Simulation summary

PBE0-D3(BJ)//ωB97X-D3(BJ) run on reaction GeH2(py)(g) + e⁻ → GeH2⁻(g) + C5H5N(g), py: pyridine (remark: not checked against measurements) finished: thermochemical threshold at 0 K = -0.04 eV
r2SCAN-D4//ωB97X-D3(BJ) run on gas-phase dissociative electron attachment e⁻ + Ir(MeCp)(chd) → Ir(chd)⁻ + MeCp, chd: 1,3-cyclohexadiene (remark: not checked against measurements) finished: thermochemical threshold at 0 K = 4.45 eV
r2SCAN-D4//ωB97X-D3(BJ) run on the gas-phase dissociative electron attachment e⁻ + ScCl3(C2H4) → ScCl3⁻ + C2H4 (remark: not checked against measurements) finished: thermochemical threshold at 0 K = -0.99 eV
B2GP-PLYP-D3(BJ)//ωB97X-D3(BJ) run on gas-phase ion-pair formation e⁻ + SiMe2(OMe) → SiMe(OMe)⁺ + CH3⁻ + e⁻ (remark: not checked against measurements) finished: thermochemical threshold at 0 K = 10.02 eV
r2SCAN-D4//ωB97X-D3(BJ) run on the gas-phase dissociative ionization e⁻ + InH(NH2)2 → InH(NH2)⁺ + NH2 + 2 e⁻ (remark: not checked against measurements; a structure keeps a stray imaginary mode) finished: thermochemical threshold at 0 K = 9.66 eV
PBE0-D3(BJ)//ωB97X-D3(BJ) run on gas-phase ion-pair formation e⁻ + Ge(allyl)Cl3 → Ge(allyl)Cl2⁺ + Cl⁻ + e⁻ (remark: not checked against measurements) finished: thermochemical threshold at 0 K = 7.90 eV
B2GP-PLYP-D3(BJ)//ωB97X-D3(BJ) run on gas-phase dissociative ionization e⁻ + i-C3F7I → CF3CFI + CF3⁺ + 2 e⁻, parent molecule: heptafluoro-2-iodopropane (remark: this method's mean absolute error is over its lab check's limit) finished: thermochemical threshold at 0 K = 12.69 eV
r2SCAN-D4//ωB97X-D3(BJ) run on dissociative (e, 2e) ionisation of an isolated Co(allyl) molecule into allyl⁺ and atomic cobalt (remark: not checked against measurements) finished: thermochemical threshold at 0 K = 10.13 eV
PBE0-D3(BJ)//ωB97X-D3(BJ) run on gas-phase dissociative ionization e⁻ + AlH3(PMe3) → AlH3⁺ + PMe3 + 2 e⁻ (remark: not checked against measurements) finished: thermochemical threshold at 0 K = 11.47 eV
B2GP-PLYP-D3(BJ)//ωB97X-D3(BJ) run on the gas-phase dissociative electron attachment e⁻ + SbH2(SiH3) → SbH(SiH3) + H⁻ (remark: not checked against measurements) finished: thermochemical threshold at 0 K = 2.17 eV
r2SCAN-D4//ωB97X-D3(BJ) run on the gas-phase dissociative electron attachment e⁻ + GeCl(OH)2 → GeCl(OH)⁻ + OH (remark: not checked against measurements) finished: thermochemical threshold at 0 K = 1.34 eV
B2GP-PLYP-D3(BJ)//ωB97X-D3(BJ) run on gas-phase dissociative electron attachment e⁻ + AcOtBu → (CH3)3COC(O)CH2 + H⁻, parent molecule: tert-butyl acetate (remark: not checked against measurements) finished: thermochemical threshold at 0 K = 3.60 eV
PBE0-D3(BJ)//ωB97X-D3(BJ) run on the gas-phase dissociative ionization e⁻ + MnBr(CO)3 → MnBr(CO)2⁺ + CO + 2 e⁻ (remark: not checked against measurements) finished: thermochemical threshold at 0 K = 7.91 eV
PBE0-D3(BJ)//ωB97X-D3(BJ) run on the gas-phase ion-pair formation e⁻ + NMe3 → CH2NMe2⁺ + H⁻ + e⁻, parent molecule: trimethylamine (remark: not checked against measurements) finished: thermochemical threshold at 0 K = 8.76 eV
CCSD(T)//ωB97X-D3(BJ) run on gas-phase DI channel e⁻ + MoHF4 → 2e⁻ + MoHF3⁺ + F (remark: not checked against measurements) finished: thermochemical threshold at 0 K = 13.38 eV
B2GP-PLYP-D3(BJ)//ωB97X-D3(BJ) run on gas-phase ion-pair formation e⁻ + HfMeF2 → HfF2⁺ + CH3⁻ + e⁻ (remark: not checked against measurements) finished: thermochemical threshold at 0 K = 10.71 eV
r2SCAN-D4//ωB97X-D3(BJ) run on reaction ZrCl(OH)3(g) + e⁻ → ZrCl(OH)2⁻(g) + OH(g) (remark: not checked against measurements) finished: thermochemical threshold at 0 K = 4.77 eV
r2SCAN-D4//ωB97X-D3(BJ) run on gas-phase dissociative electron attachment e⁻ + Te(NH2)(NEtMe) → Te(NH2)⁻ + NEtMe (remark: not checked against measurements) finished: thermochemical threshold at 0 K = 0.09 eV
ωB97M-V//ωB97X-D3(BJ) run on gas-phase dissociative electron attachment e⁻ + InMe(OH) → In(OH)⁻ + CH3 (remark: not checked against measurements) finished: thermochemical threshold at 0 K = 0.63 eV
r2SCAN-D4//ωB97X-D3(BJ) run on gas-phase ion-pair formation e⁻ + SiMe3(OiPr) → SiMe2(OiPr)⁺ + CH3⁻ + e⁻ (remark: not checked against measurements) finished: thermochemical threshold at 0 K = 9.69 eV
r2SCAN-D4//ωB97X-D3(BJ) run on CHF2⁻ + Br dissociation channel of electron attachment to an isolated CHF2Br molecule (remark: not checked against measurements) finished: thermochemical threshold at 0 K = 2.42 eV
B2GP-PLYP-D3(BJ)//ωB97X-D3(BJ) run on the gas-phase dissociative ionization e⁻ + CF3CF2CH3 → CH3CFCF3⁺ + F + 2 e⁻, parent molecule: 1,1,1,2,2-pentafluoropropane (remark: this method's mean absolute error is over its lab check's limit) finished: thermochemical threshold at 0 K = 13.53 eV
ωB97M-V//ωB97X-D3(BJ) run on appearance of I⁺ from gaseous TaCl3I under electron impact (co-products: TaCl3 + 2 e⁻) (remark: not checked against measurements; includes a large, rough spin-orbit shift; a ground state's spin is unsure; spin-contaminated) finished: thermochemical threshold at 0 K = 13.06 eV
r2SCAN-D4//ωB97X-D3(BJ) run on dissociative electron capture by gaseous MoH2F2 to give MoHF2 + H⁻ (remark: not checked against measurements; a ground state's spin is unsure) finished: thermochemical threshold at 0 K = 1.97 eV